{"compound": "InScN2", "space_group": "Pmc21", "system": "on the lattice of InGaN2", "method": "PBEsol", "bulk modulus [GPa]": 217}